Calculated properties

NaInOS [Pmm2] was studied in DFT (PBEsol), where its calculated highest occupied to lowest unoccupied eigenvalue gap equals 0.074 eV.
Within HSE06 hybrid DFT, V_O× (site 3 of 4) in phoenicochroite (CrPb₂O₅) (32-atom cell) is found to have a calculated highest occupied to lowest unoccupied eigenvalue gap of 2.083 eV, a total magnetic moment per cell of 2 μ_B and a highest spin magnetic moment among all atomic sites of 0.775 μ_B.
Ga_Zn (site 2 of 3) in trigonal ordered Cd₀.₂₅Zn₀.₇₅O [P3m1, #156] (1 in 12) was studied in PW91, where its calculated highest occupied to lowest unoccupied eigenvalue gap equals 0.000 eV.
Within HSE06 hybrid DFT, Ga_Sn (4-fold site) in trigonal SnSi₂CGe₂ [P3m1, #156] (16.7% Ga) is found to have a calculated highest occupied to lowest unoccupied eigenvalue gap of 0.000 eV.
Cd_Sc (site 1 of 2) in tetragonal Sc₂InAlN₄ [I-4m2, #119] (1 in 8) was studied in r2SCAN meta-GGA, where its calculated highest occupied to lowest unoccupied eigenvalue gap equals 0.000 eV.
O_N in rock-salt scandium mononitride (6.25% O) was studied in DFT (PBE), where its calculated highest occupied to lowest unoccupied eigenvalue gap equals 0.000 eV.
Within DFT (PBE), V_Ge× in monoclinic GeSiN₂O [Cm, #8] (under -1.5% of biaxial strain in the (001) plane (on the ordered crystal's own axes), 35-atom cell) (remark: doubtful) is found to have a calculated highest occupied to lowest unoccupied eigenvalue gap of 0.601 eV.
Within DFT (PBE), In_Si in hexagonal tungsten silicide (1 in 18) is found to have a calculated highest occupied to lowest unoccupied eigenvalue gap of 0.000 eV.
Within rev-vdW-DF2, Sbᵢ× in trigonal HgGeSb₂Te₅ [P3m1, #156] (36-atom cell) is found to have a calculated highest occupied to lowest unoccupied eigenvalue gap of 0.000 eV.
Within PBE0, Ga_Si in β-carborundum (1 in 16) is found to have a calculated highest occupied to lowest unoccupied eigenvalue gap of 0.000 eV and a highest spin magnetic moment among all atomic sites of 0.073 μ_B.
B_C (site 2 of 2) in rhombohedral carbon [R-3m, #166] (1 in 64) was studied in rVV10, where its calculated highest occupied to lowest unoccupied eigenvalue gap equals 0.000 eV.
Within DFT-LDA, trigonal Zr₃TiS₅Se₃ [P3m1, #156] is found to have a calculated highest occupied to lowest unoccupied eigenvalue gap of 0.192 eV.